{"formula": "rhombohedral VGe2Sb", "sg": "R3m", "xc": "PET-MAD-S 1.6 (machine-learned potential)", "compression modulus [GPa]": 55}